DFT results

PET-OMAD-S (machine-learned potential) run on Cd₃Hg₉S₁₀Se₂ (Pm, No. 6) finished: polycrystalline shear wave velocity = 1.420 km s⁻¹, Debye temperature derived from elastic moduli = 161.8 K
MACE-MPA-0 (machine-learned potential) run on Mg₄Ge₂SnSiN₈ (C2, No. 5) finished: polycrystalline shear wave velocity = 4.042 km s⁻¹, Debye temperature derived from elastic moduli = 579.7 K
GGA-PBEsol run on Mg6SeS2Te3 (P31m) finished: polycrystalline shear wave velocity = 2.015 km s⁻¹, Debye temperature derived from elastic moduli = 221.9 K
SevenNet-l3i5 (machine-learned potential) run on CsKAs₂F₈ (C2, No. 5) finished: polycrystalline shear wave velocity = 1.313 km s⁻¹, Debye temperature derived from elastic moduli = 159.7 K
MACE-MPA-0 (machine-learned potential) run on La₂Pd₅PtGa (Cm, No. 8) finished: polycrystalline shear wave velocity = 1.817 km s⁻¹, Debye temperature derived from elastic moduli = 226.0 K
HSE run on Cm₃CdO₄ (Pm3̄m, No. 221) (remark: not the ground state) finished: polycrystalline shear wave velocity = 1.880 km s⁻¹, Debye temperature derived from elastic moduli = 252.2 K
GGA-PBEsol run on YSc3Rh4Te4 (P-43m) finished: polycrystalline shear wave velocity = 2.620 km s⁻¹, Debye temperature derived from elastic moduli = 317.8 K
MACE-MPA-0 (machine-learned potential) run on NbCrW₂Os₁₂ (P3m1, No. 156) finished: polycrystalline shear wave velocity = 3.175 km s⁻¹, Debye temperature derived from elastic moduli = 429.8 K